1. IMg2P [P-3m1], start: r²SCAN: G0W0@r²SCAN lowest direct r2SCAN+G0W0 bandgap 4.13 eV, minimum direct gap minus fundamental gap from G0W0 on top of r2SCAN 0.34 eV
2. GeIn2MgN4 [I-42m]: HSE calculated energy gap 1.9 eV
3. GaPt [Pnma], (012) slab: r²SCAN γ_surf 1.3 J/m²
4. C3Nb4Tl2 [P-3m1], (0001) slab: r²SCAN+rVV10 E_vac − EF 4.4 eV
5. LuMoO3 [Pnma]: r²SCAN calculated energy gap 1.6 eV
6. InMg4PTe4 [Imm2]: HSE calculated Eg^dir 2.26 eV, D_calc 3.92 g/cm³, energy above the convex hull of competing phases 42 meV per atom
7. Hf2O6Ti [P21/c]: HSE calculated energy gap 4.5 eV
8. Al12W [Im-3]: GGA-PBEsol bulk modulus 97 GPa
9. Ni2SiTa3 [Fd-3m], compare: mixture: BEEF-vdW against the same mixture relaxed again BEEF-vdW decomposition energy ΔEd (compound minus competing-phase mixture) 78 meV per atom
10. Ga4MnNi2 [R-3m]: r²SCAN atomic volume 14 A^3/atom
11. NaZr2TaN4 [R-3m]: r²SCAN mean specific surface energy of the Wulff polyhedron 1.15 J/m², percentage of total facet area from the dominant form in the equilibrium morphology 78 %, flatness of the minimum-surface-energy crystal shape 1.35, elongation of the Wulff shape 1, sphericity of the Wulff shape 0.83, formation energy of a 5 nm nanoparticle -1.316 eV atom⁻¹
12. FeAsO3 [C2/m]: r²SCANh formation energy -1.5 eV atom⁻¹
13. Ag2AlLaS4 [I222]: r²SCAN atomic volume 22 A^3/atom
14. tantalum pentoxide [P6/mmm]: r²SCAN magnetic moment 0.0 μB/atom
15. strontium peroxide [I4/mmm], (001) slab: HSE06, as a correction to r²SCAN EA (HSE06) 1.21 eV, HSE06 depth of the valence band maximum below the vacuum level 5.89 eV
16. gamma-tin nitride: r²SCAN D_calc 7.42 g/cm³, energy above the convex hull of competing phases 89 meV per atom, cohesive energy Ec 4.05 eV atom⁻¹; vs experiment: density = 7.42 g/cm³ (γ, spinel)
17. Fe6SbSn [P-6m2]: r²SCAN maximum local moment m_max 2.77 μB, magnetization 1.64 T, absolute spin polarisation at the Fermi level 44 %, energy by which FM order is favored over the best competing order 51.5 meV per magnetic atom
18. MgZn3O4 [Pmn21], Li on Zn's site: the study of a defect (r²SCAN, against HSE06's band edges, with one trapped carrier's self-interaction removed) dopant E_form (mid-gap Fermi level) 0.82 eV
19. spinel GeN4Sn2, (310) slab: r²SCAN+rVV10 γ_surf 1.9 J/m²
20. As2CsIr2 [I4/mmm]: r²SCAN atomic volume 24 A^3/atom
21. BeN2Sn [Pna21]: r²SCAN D_calc 5.91 g/cm³, cohesive energy Ec 4.62 eV atom⁻¹
22. As2CsRh4Zn2 [P4/mmm]: r²SCAN+rVV10 shear elastic modulus 46 GPa, E-modulus 113 GPa
23. CaCdO8W2 [I-4]: the study of doping limits (r²SCAN, against HSE06's band edges) p-type Fermi-level pinning energy above the valence-band maximum 1.68 eV
24. CsH11Mg5 [P21]: HSE calculated Eg^dir 4.08 eV